Calculated properties

| Formula | Case | Method | Remark | Activation barrier from the adsorbed reactant [eV] | Energy of the transition state relative to the gas-phase reactant [eV] |
|---|---|---|---|---|---|
| the reaction Al(N(CH3)2)2(acac)* → Al(N(CH3)2)2* + acac* on Al-terminated θ-CuAl2(001) | acac: acetylacetonate | optB88-vdW//rev-vdW-DF2 | the same calculation in rev-vdW-DF2 missed its lab check; the surface itself rearranges; DFT didn't follow the whole path | 1.21 | -1.71 |